AuCu3-type LaSn3, DFT-r2SCAN optimised crystal structure / PBEsol + Boltzmann transport with a constant mean free path (remark: the same calculation in r2SCAN missed its lab check) / weak-field ordinary Hall coefficient at 295 K: -0.270 ×10⁻¹⁰ m³/C
Bi9I2 (space group P21/m), r2SCAN structure, axes b < a < c / PBEsol + Boltzmann transport with a constant mean free path (remark: the same calculation in r2SCAN missed its lab check; without dispersion, so weakly bound layers or chains may lie too far apart; the mean Hall coefficient's sign depends on the scattering that is assumed; so anisotropic that a polycrystal's value can lie far from the mean) / direction-averaged ordinary low-field Hall coefficient RH at 295 K (negative for electrons): 8.64 ×10⁻¹⁰ m³/C
LiSr2Ge3 (space group Fmmm), r2SCAN structure, axes a < b < c / r²SCAN + Boltzmann transport with a constant mean free path (remark: this method missed its lab check; the mean Hall coefficient's sign depends on the scattering that is assumed; the bands' parts of the mean Hall coefficient nearly cancel, so unequal scattering could change even its sign; so anisotropic that a polycrystal's value can lie far from the mean) / weak-field ordinary Hall coefficient at 295 K with the magnetic field along the a axis: -19.5 ×10⁻¹⁰ m³/C / low-field ordinary Hall constant at 295 K for a field applied along the b direction (positive if hole-like): -35.5 ×10⁻¹⁰ m³/C / ordinary Hall resistivity per unit field ρH/B at 295 K for weak B along c (negative for electron-like conduction): 35.1 ×10⁻¹⁰ m³/C / direction-averaged ordinary low-field Hall coefficient RH at 295 K (negative for electrons): -6.62 ×10⁻¹⁰ m³/C
Mo3Se4 (space group R-3), r2SCAN structure / HSE06 + Boltzmann transport with a constant mean free path (remark: the same calculation in r2SCAN missed its lab check; this method found a gap on its coarse mesh, which may be false) / weak-field ordinary Hall coefficient at 295 K with the magnetic field along the a axis: 2.62 ×10⁻¹⁰ m³/C / ordinary Hall resistivity per unit field ρH/B at 295 K for weak B along c (negative for electron-like conduction): 74.2 ×10⁻¹⁰ m³/C / direction-averaged ordinary low-field Hall coefficient RH at 295 K (negative for electrons): 26.5 ×10⁻¹⁰ m³/C
Lu2Ni2Al (space group Immm), r2SCAN-relaxed structure, a < b < c / LAK + Boltzmann transport with a constant mean free path (remark: the same calculation in r2SCAN missed its lab check; so anisotropic that a polycrystal's value can lie far from the mean) / weak-field ordinary Hall coefficient at 295 K with the magnetic field along the a axis: -5.10 ×10⁻¹⁰ m³/C / low-field ordinary Hall constant at 295 K for a field applied along the b direction (positive if hole-like): 2.12 ×10⁻¹⁰ m³/C / ordinary Hall resistivity per unit field ρH/B at 295 K for weak B along c (negative for electron-like conduction): 1.52 ×10⁻¹⁰ m³/C / direction-averaged ordinary low-field Hall coefficient RH at 295 K (negative for electrons): -0.488 ×10⁻¹⁰ m³/C
ScPtSi (space group Pnma), r2SCAN structure, axes b < a < c / LAK + Boltzmann transport with a constant relaxation time (remark: the same calculation in r2SCAN missed its lab check on Hall coefficients for a constant mean free path; so anisotropic that a polycrystal's value can lie far from the mean) / weak-field ordinary Hall coefficient at 295 K with the magnetic field along the a axis: 5.74 ×10⁻¹⁰ m³/C / low-field ordinary Hall constant at 295 K for a field applied along the b direction (positive if hole-like): 1.53 ×10⁻¹⁰ m³/C / ordinary Hall resistivity per unit field ρH/B at 295 K for weak B along c (negative for electron-like conduction): 2.74 ×10⁻¹⁰ m³/C / direction-averaged ordinary low-field Hall coefficient RH at 295 K (negative for electrons): 3.34 ×10⁻¹⁰ m³/C
Ir4Si5 (space group P21/m), r2SCAN structure, axes b < a < c / r²SCAN+SOC + Boltzmann transport with a constant mean free path (remark: the same calculation in r2SCAN missed its lab check; so anisotropic that a polycrystal's value can lie far from the mean) / direction-averaged ordinary low-field Hall coefficient RH at 295 K (negative for electrons): -4.49 ×10⁻¹⁰ m³/C
Zr2Zn (space group I4/mmm), DFT-r2SCAN optimised crystal structure / PBEsol + Boltzmann transport with a constant relaxation time (remark: the same calculation in r2SCAN missed its lab check on Hall coefficients for a constant mean free path; the lattice has imaginary phonons at 295 K in one or more functionals) / weak-field ordinary Hall coefficient at 295 K with the magnetic field along the a axis: -1.18 ×10⁻¹⁰ m³/C / ordinary Hall resistivity per unit field ρH/B at 295 K for weak B along c (negative for electron-like conduction): -1.90 ×10⁻¹⁰ m³/C / direction-averaged ordinary low-field Hall coefficient RH at 295 K (negative for electrons): -1.42 ×10⁻¹⁰ m³/C